Formula & Symmetry & Method & Magnetic moment per atom [μ_B/atom] \\
\hline
Nb$_{2}$HgZn$_{5}$ & P4/mmm & r²SCAN+rVV10 & 0.00 \\